Compound  Space group  System  Method  Remark  Result
FePd3  I4/mmm  neutral Pd vacancy (site 3 of 3), 32-atom cell, Pd-rich  DFT (PBEsol)  -  E_f 1.61 eV
infinite-layer SrCuO2  -  Ir_Sr, 1 of 8 replaced  AM05+U  -  electronic density of states near the Fermi level (within about 0.4 eV) 0.154 states/eV per atom
SnGe7  P-4m2, no. 115  neutral Sn_Ge (site 1 of 4), Sn-rich environment, 32 atoms per supercell  hybrid DFT (HSE06)  doubtful: it includes the strain energy of another functional's geometry  E_f 0.20 eV
CdHgS2  Pmc21  (010) surface, 21.5 Å film  PBEsol+D3(BJ)  doubtful: it includes the strain energy of another functional's geometry  surface energy γ 0.51 J m⁻²
MgRh3B  C2, no. 5  Cu_Mg, 1 of 6 replaced  DFT (r2SCAN)  -  unit-cell edge length a 5.600 Å; unit-cell edge length b 8.154 Å; unit-cell parameter c 2.863 Å; avg. dopant–NN distance 2.178 Å; atomic volume change ΔΩ/Ω0 -1.054 %
AlBrI2  Cm, no. 8  neutral Al_i, 36 atoms per supercell, pure elements as reference  PBEsol+D3  doubtful: it includes the strain energy of another functional's geometry  E_f 2.29 eV
K2AgAuS2  C2/m, no. 12  -  DFT (PBEsol)  -  incompressibility 18 GPa
HfZr4Zn3  P4/mmm, no. 123  W_Zr (next to 4 Hf, 4 Zn and 4 Zr), 1 of 16 replaced  HISS  doubtful: it relaxed to a cell whose proportions differ from the given one's by over 8%  electronic density of states near the Fermi level (within about 0.4 eV) 0.558 states/eV per atom
Ge13C  I-4m2, no. 119  neutral Vac_Ge (site 6 of 7), C-rich environment, 28 atoms per supercell  BEEF-vdW  doubtful: it includes the strain energy of another functional's geometry  E_f 1.90 eV
Hf3Al2  P42/mnm  (100) surface, 7.5 Å film  DFT (r2SCAN)  -  work function Φ 3.81 eV
CoPdNi5  R3m, no. 160  (11-20)-oriented surface, film thickness 6.3 Å  PET-OMat-S (machine-learned potential)  -  surface energy γ 2.08 J m⁻²
FeCoNi4S8  I-4m2, no. 119  neutral Vac_S (next to 1 Fe and 3 Ni), 28 atoms/cell  DFT (PBEsol)  -  electronic density of states near the Fermi level (within about 0.4 eV) 0.565 states/eV per atom; spin polarization around the Fermi energy -12.70 %; total spin magnetic moment of the cell 2.095 Bohr magnetons; max. atomic spin moment ms 2.176 Bohr magnetons